DFT results

* amorphous SiO2 with 4.1 OH per nm², reaction O-H* + WCl5 → O-WCl4* + HCl at a full inhibitor layer of bis(dimethylamino)dimethylsilane (bound by SiMe2(NMe2)2 + H* → SiC4H12N* + C2H7N; 2.1 per nm²), 1.45 nm² cell: HSE06-D3(BJ)//r2SCAN+rVV10 (remark: not checked against measurements; an unconfirmed saddle; one patch of a glass that a learned potential made; the slab has a lower form) energy of the transition state with respect to the separated reactants 0.04 eV, reaction barrier from the adsorbed state 1.14 eV, ΔE_TS, inhibited minus uninhibited surface, each at its best site 0.60 eV